Computed values

Ga3AlP4 in P-43m, interstitial Pt, an ordered alloy by HSE06 hybrid DFT => d_min(Pt–P), q = +1 2.24 angstrom, d_min(Pt–P), q = 0 2.34 angstrom